Calculated properties

ordered Hf0.5Ti0.5 (Pm-3m), (210) face
functional: GGA-PBEsol
surface energy σ: 1.87 J/m²